{"formula": "gas-phase reaction RhHBr2 → RhBr + HBr", "xc": "transition-state theory on PBE0-D3(BJ)", "remark": "not checked against measurements; the saddle lies below the separated products; the functionals disagree widely; a ground state's spin is unsure; spin-orbit coupling is treated only roughly; the products need a change of spin", "log10[k∞(200 °C)/s⁻¹]": 2.8, "log10[k∞(300 °C)/s⁻¹]": 4.7, "log10[k∞(400 °C)/s⁻¹]": 6.0}
{"formula": "gas-phase reaction TeH(nPr) → TeH2 + propene", "xc": "transition-state theory on ωB97M(2)//PBE0-D3(BJ)", "remark": "not checked against measurements", "log10[k∞(200 °C)/s⁻¹]": -11.0, "log10[k∞(300 °C)/s⁻¹]": -6.5, "log10[k∞(400 °C)/s⁻¹]": -3.4}
{"formula": "gas-phase reaction TaF4(NEtMe) → TaF4(NHMe) + C2H4", "xc": "transition-state theory on r2SCAN-D4//PBE0-D3(BJ)", "remark": "not checked against measurements", "log10[k∞(200 °C)/s⁻¹]": -16.7, "log10[k∞(300 °C)/s⁻¹]": -11.3, "log10[k∞(400 °C)/s⁻¹]": -7.6}
{"formula": "gas-phase reaction SiMe3(NHEt) → SiMe3(NH2) + C2H4", "xc": "transition-state theory on CCSD(T)//PBE0-D3(BJ)", "remark": "not checked against measurements", "log10[k∞(200 °C)/s⁻¹]": -19.0, "log10[k∞(300 °C)/s⁻¹]": -13.4, "log10[k∞(400 °C)/s⁻¹]": -9.4}
{"formula": "gas-phase reaction SnCl3(O2CH) → SnHCl3 + CO2", "xc": "transition-state theory on ωB97M-V//PBE0-D3(BJ)", "remark": "not checked against measurements", "log10[k∞(200 °C)/s⁻¹]": -6.7, "log10[k∞(300 °C)/s⁻¹]": -3.2, "log10[k∞(400 °C)/s⁻¹]": -0.7}
{"formula": "the gas-phase reaction SiMe3(vinyl) → SiHMe3 + C2H2", "xc": "transition-state theory on CCSD(T)//PBE0-D3(BJ)", "remark": "not checked against measurements", "log10[k∞(200 °C)/s⁻¹]": -27.5, "log10[k∞(300 °C)/s⁻¹]": -20.3, "log10[k∞(400 °C)/s⁻¹]": -15.3}
{"formula": "gas-phase reaction V(NHtBu)4 → V(NH2)(NHtBu)3 + Me2C=CH2", "xc": "transition-state theory on ωB97M(2)//PBE0-D3(BJ)", "remark": "not checked against measurements", "log10[k∞(200 °C)/s⁻¹]": -19.0, "log10[k∞(300 °C)/s⁻¹]": -13.4, "log10[k∞(400 °C)/s⁻¹]": -9.4}
{"formula": "the gas-phase reaction Ge(NEtMe)2 → Ge(NHMe)(NEtMe) + C2H4", "xc": "transition-state theory on r2SCAN-D4//PBE0-D3(BJ)", "remark": "not checked against measurements", "log10[k∞(200 °C)/s⁻¹]": -16.2, "log10[k∞(300 °C)/s⁻¹]": -11.0, "log10[k∞(400 °C)/s⁻¹]": -7.3}
{"formula": "the gas-phase reaction Si(NMe2)3(OEt) → Si(NMe2)3(OH) + C2H4", "xc": "transition-state theory on ωB97M(2)//PBE0-D3(BJ)", "remark": "not checked against measurements", "log10[k∞(200 °C)/s⁻¹]": -16.4, "log10[k∞(300 °C)/s⁻¹]": -11.1, "log10[k∞(400 °C)/s⁻¹]": -7.4}
{"formula": "gas-phase reaction Ca(OtBu)2 → Ca(OH)(OtBu) + Me2C=CH2", "xc": "transition-state theory on r2SCAN-D4//PBE0-D3(BJ)", "remark": "not checked against measurements", "log10[k∞(200 °C)/s⁻¹]": -15.0, "log10[k∞(300 °C)/s⁻¹]": -10.0, "log10[k∞(400 °C)/s⁻¹]": -6.5}
{"formula": "gas-phase reaction P(NHMe)3 → PH(NHMe)2 + HN=CH2", "xc": "transition-state theory on ωB97M-V//PBE0-D3(BJ)", "remark": "not checked against measurements", "log10[k∞(200 °C)/s⁻¹]": -18.4, "log10[k∞(300 °C)/s⁻¹]": -12.8, "log10[k∞(400 °C)/s⁻¹]": -8.9}
{"formula": "gas-phase reaction Ge(NEt2)2 → GeH(NEt2) + EtN=CHMe", "xc": "transition-state theory on PBE0-D3(BJ)", "remark": "not checked against measurements", "log10[k∞(200 °C)/s⁻¹]": -1.1, "log10[k∞(300 °C)/s⁻¹]": 1.5, "log10[k∞(400 °C)/s⁻¹]": 3.3}
{"formula": "gas-phase reaction BH2(OiPr) → BH3 + Me2CO", "xc": "transition-state theory on r2SCAN-D4//PBE0-D3(BJ)", "remark": "not checked against measurements; the saddle lies below the separated products", "log10[k∞(200 °C)/s⁻¹]": -5.2, "log10[k∞(300 °C)/s⁻¹]": -1.8, "log10[k∞(400 °C)/s⁻¹]": 0.6}
{"formula": "gas-phase reaction Ga(NEt2)3 → Ga(NHEt)(NEt2)2 + C2H4", "xc": "transition-state theory on PBE0-D3(BJ)", "remark": "not checked against measurements", "log10[k∞(200 °C)/s⁻¹]": -15.9, "log10[k∞(300 °C)/s⁻¹]": -10.8, "log10[k∞(400 °C)/s⁻¹]": -7.2}
{"formula": "the gas-phase reaction SnEt2 → SnHEt + C2H4", "xc": "transition-state theory on CCSD(T)//PBE0-D3(BJ)", "remark": "not checked against measurements; the saddle lies below the separated products", "log10[k∞(200 °C)/s⁻¹]": 3.4, "log10[k∞(300 °C)/s⁻¹]": 5.1, "log10[k∞(400 °C)/s⁻¹]": 6.4}
{"formula": "gas-phase reaction TeH(iBu) → Te + isobutane", "xc": "transition-state theory on ωB97M-V//PBE0-D3(BJ)", "remark": "not checked against measurements; the products need a change of spin", "log10[k∞(200 °C)/s⁻¹]": -4.8, "log10[k∞(300 °C)/s⁻¹]": -1.7, "log10[k∞(400 °C)/s⁻¹]": 0.6}